hexagonal Nb2Mn3Al (space group P63/mmc), (10-10) facet, 8.3 Å film | PBEsol+DMFT | calculated electronic band gap: 0.00 eV
cubic AuInSn (space group F-43m), (110) facet, 9.3 Å film | HSE | calculated electronic band gap: 0.00 eV
monoclinic Mg2Cu4SiGeS6Se2 (space group Cm) | r²SCAN | calculated electronic band gap: 1.19 eV
orthorhombic Pd2Ge3 (space group Pnma) | rev-vdW-DF2 | calculated electronic band gap: 0.00 eV
Ti2Te (space group C2/m), (100) surface, 14.1 Å film | r²SCAN | calculated electronic band gap: 0.00 eV
cubic TiNb2Mo (space group F-43m), (110) facet, 4.5 Å film | GGA-PBEsol | calculated electronic band gap: 0.00 eV
orthorhombic LaYbSe3 (space group Cmcm) | HSEsol (remark: 4f levels left out) | calculated electronic band gap: 1.10 eV
Cu4Hg2SiGeS4Se4 (space group P1) | HSE | calculated electronic band gap: 0.99 eV
monoclinic Sc8FeCu2 (space group C2/m) | HSE | calculated electronic band gap: 0.00 eV
trigonal As (space group P-3m1), 2D sheet, 1 layer | rVV10 | calculated electronic band gap: 1.54 eV [experiment: bulk As (grey amorphous): band gap 1.2 eV (300 K)]
monoclinic Fe7Ni3 (space group C2/m), (100) facet, 6.3 Å film | r²SCAN | calculated electronic band gap: 0.00 eV
monoclinic V2Pd5 (space group C2/c), (001) facet, 3.5 Å film | HSE | calculated electronic band gap: 0.00 eV
tetragonal WPt6Ni (space group P4/mmm) | r²SCAN | calculated electronic band gap: 0.00 eV
tetragonal Sr2Ca (space group I4/mmm), (110) facet, 14.5 Å film | BEEF-vdW | calculated electronic band gap: 0.00 eV
monoclinic ScBiS3 (space group P21/m), (100) facet, 18.3 Å film | HISS+SOC | calculated electronic band gap: 1.23 eV
monoclinic Ca2Sb2O2Se3 (space group C2/m) | OFR2 | calculated electronic band gap: 0.20 eV